DFT results

tetragonal GeScSbS4 (#119) by MACE-MPA-0 (machine-learned potential) -> volume 22.3 Å³ per atom